4H-carborundum (space group P63mc), point defect Ir_i, 4H polytype, charge +2, spin 1/2, about Cs symmetry, nucleus: C with 4 Si at 1.86 to 2.04 Å and 1 Ir at 2.22 Å, 2.22 Å from the atom with the most spin
functional: DFT-HSE06
remark: this charge is never the stable one; sensitive to the k-mesh
smallest-magnitude principal value of the ¹³C hyperfine tensor: 27.8 MHz
intermediate-magnitude principal value of the ¹³C hyperfine tensor: 28.3 MHz
¹³C hyperfine tensor eigenvalue with the largest absolute value: 45.4 MHz
core contribution to A_iso(¹³C): -4.53 MHz

cubic diamond (carbon), (V_C + O_C) complex, charge +1, spin 1/2, about Cs symmetry, nucleus: C with 3 C at 1.49 to 1.51 Å, 2.66 Å from the atom with the most spin
functional: DFT-HSE06
remark: may be spin-contaminated
smallest-magnitude principal value of the ¹³C hyperfine tensor: -86.7 MHz
intermediate-magnitude principal value of the ¹³C hyperfine tensor: -87.5 MHz
¹³C hyperfine tensor eigenvalue with the largest absolute value: -217 MHz
core contribution to A_iso(¹³C): 50.3 MHz